At the HISS level, a neutral V vacancy (next to 6 N) in Nb2VCN2 (P3m1) (48-atom cell) shows a net spin moment of the cell of 7.052 μB and a largest spin moment on one atom of 1.103 μB.